Relaxed structures from a DFT study of RuCp2 adsorbed on Ru(0001) precovered with 10.1 O per nm²

They can include metastable forms and reference structures, such as a clean host or a free molecule. Learned potentials proposed many of the starting structures, and made any amorphous part.

A slab (C10H10O16Ru101), relaxed in rev-vdW-DF2 with the first 50 atoms held:
137
Lattice="13.5531 0 0 -6.7765 11.7373 0 0 0 27.5" pbc="T T F"
Ru 0 1.565 6
Ru 2.711 1.565 6
Ru 5.421 1.565 6
Ru 8.132 1.565 6
Ru 10.842 1.565 6
Ru -1.355 3.912 6
Ru 1.355 3.912 6
Ru 4.066 3.912 6
Ru 6.777 3.912 6
Ru 9.487 3.912 6
Ru -2.711 6.26 6
Ru 0 6.26 6
Ru 2.711 6.26 6
Ru 5.421 6.26 6
Ru 8.132 6.26 6
Ru -4.066 8.607 6
Ru -1.355 8.607 6
Ru 1.355 8.607 6
Ru 4.066 8.607 6
Ru 6.776 8.607 6
Ru -5.421 10.955 6
Ru -2.711 10.955 6
Ru 0 10.955 6
Ru 2.711 10.955 6
Ru 5.421 10.955 6
Ru 1.355 0.782 8.138
Ru 4.066 0.782 8.138
Ru 6.777 0.782 8.138
Ru 9.487 0.782 8.138
Ru 12.198 0.782 8.138
Ru 0 3.13 8.138
Ru 2.711 3.13 8.138
Ru 5.421 3.13 8.138
Ru 8.132 3.13 8.138
Ru 10.843 3.13 8.138
Ru -1.355 5.477 8.138
Ru 1.355 5.477 8.138
Ru 4.066 5.477 8.138
Ru 6.777 5.477 8.138
Ru 9.487 5.477 8.138
Ru -2.711 7.825 8.138
Ru 0 7.825 8.138
Ru 2.711 7.825 8.138
Ru 5.421 7.825 8.138
Ru 8.132 7.825 8.138
Ru -4.066 10.172 8.138
Ru -1.355 10.172 8.138
Ru 1.355 10.172 8.138
Ru 4.066 10.172 8.138
Ru 6.777 10.172 8.138
Ru 2.705 1.575 10.24
Ru 1.361 3.912 10.249
Ru 5.437 6.263 10.248
Ru -5.416 10.968 10.246
Ru 2.722 10.965 10.249
Ru 0.011 1.567 10.304
Ru 5.415 1.553 10.27
Ru 8.15 1.573 10.25
Ru 10.834 1.568 10.3
Ru -1.353 3.904 10.251
Ru 4.055 3.913 10.314
Ru 6.79 3.902 10.267
Ru 9.482 3.904 10.268
Ru 8.135 6.239 10.306
Ru -2.712 6.272 10.271
Ru 0.011 6.268 10.344
Ru 2.722 6.269 10.268
Ru -4.046 8.599 10.267
Ru -1.363 8.58 10.257
Ru 1.358 8.599 10.275
Ru 4.072 8.605 10.271
Ru 6.766 8.601 10.281
Ru 0.009 10.948 10.299
Ru -2.724 10.951 10.3
Ru 5.414 10.951 10.274
Ru 6.743 10.18 12.344
Ru 6.689 0.722 12.431
Ru 1.355 0.775 12.399
Ru 4.158 0.758 12.446
Ru 9.498 0.762 12.398
Ru 12.2 0.804 12.397
Ru -0.023 3.112 12.39
Ru 2.759 3.095 12.422
Ru 5.388 3.146 12.367
Ru 10.854 3.094 12.443
Ru -1.327 5.485 12.447
Ru 1.364 5.481 12.433
Ru 6.79 5.508 12.432
Ru 8.092 7.793 12.37
Ru 5.497 7.859 12.439
Ru -4.111 10.151 12.425
Ru 1.364 10.154 12.433
Ru 4.125 10.189 12.418
Ru -1.366 10.279 12.447
Ru 8.128 3.114 12.472
Ru 4.056 5.456 12.45
Ru 9.462 5.469 12.452
Ru -2.715 7.829 12.477
Ru 0.001 7.832 12.451
Ru 2.689 7.802 12.52
O 8.098 1.486 13.631
O 1.357 3.865 13.629
O 6.678 3.9 13.638
O 2.763 1.526 13.661
O -1.329 3.873 13.672
O 9.5 3.887 13.689
O -2.704 6.245 13.671
O 2.706 6.187 13.72
O 5.472 6.286 13.669
O -4.176 8.575 13.653
O 1.302 8.625 13.72
O -1.345 8.689 13.653
O 4.174 8.655 13.672
O -5.529 10.938 13.652
O 2.771 10.973 13.655
O 5.417 0.004 13.841
H 5.492 11.605 14.307
C 12.212 0.939 14.704
H 0.862 1.324 15.16
H 10.005 1.026 15.268
C 11.035 1.273 15.508
C -0.179 1.428 15.45
H 5.529 8.911 15.704
C 11.472 2.005 16.644
C -0.653 2.102 16.608
C 5.619 9.494 16.619
Ru 5.559 11.696 16.653
H 7.835 9.847 16.785
C 6.836 9.998 17.185
H -0.029 2.603 17.343
H 3.476 9.697 17.254
H 10.825 2.419 17.413
C 4.525 9.918 17.434
C 6.492 10.736 18.365
C 5.062 10.69 18.517
H -6.364 11.239 19.03
H 4.488 11.151 19.316
